- Ni3Ga (space group Fm-3m): WC density of states within about 0.2 eV of the Fermi energy 0.782 states/eV per atom, avg. Fermi velocity vF 3.068 10⁵ m/s
- RbCuMnN2 (space group P-4m2): DFT (LDA) density of states within about 0.2 eV of the Fermi energy 0.567 states/eV per atom, spin polarisation in the vicinity of the Fermi level 34.14 %, max. atomic spin moment ms 2.650 μB